{"formula": "Si₀.₅Ge₀.₅(100)-(2×1) with one H per dimer atom plus 0.8 additional O per nm²", "case": "recoil ejection of SiH from the surface, kick along the outward normal to the group SiH as a whole, which has 1 Si-Si, 1 Si-Ge and 1 Si-O bonds to the surface and whose Si lies 1.38 Å below the highest atom, 1.22 nm² cell at 0 K, one trajectory after a recoil of 11.85 eV", "xc": "r2SCAN molecular dynamics", "restoring force on SiH at 74.5 fs [eV/Å]": 0.52}